First-principles data

PBEsol ΔSCF on r2SCAN+rVV10 geometries gives a surface Zr atom (bonded to 6 O, and to S of the adsorbate; 1.1 Å below the adsorbate-free surface's top heavy atom) beside intact adsorbed EtSH on bare monoclinic ZrO2(-111) (coverage 0.75 per nm²) (remark: its lab check passed, but had no case like this; less sure for a transition metal in a compound) a binding energy offset of the zirconium 3d5/2 photoemission peak from the substrate's own peak of 0.07 eV.